Formula  System  Method  Remark  Quadrupole coupling C_Q of ¹⁷O [MHz]
a-InGaZnO₄  O atom (bonded to 3 In and 1 Zn; 2.91 Å from the defect) at interstitial H (charge -1; as a hydroxyl; nearest metals In at 2.5 Å, In at 2.5 Å, In at 2.6 Å, Zn at 2.9 Å and Ga at 3.1 Å)  HSE06 on r2SCAN geometries  such values missed their lab check; a learned potential made the glass; metals trap two of the electrons, and in HSE06 such forms are almost never as stable as charge +1; includes a lasting rearrangement of the glass  2.55